r2SCAN+rVV10 gives Cs1 F1 I2 Pb1 (#123) a cell volume per atom of 39.0 Å^3/atom.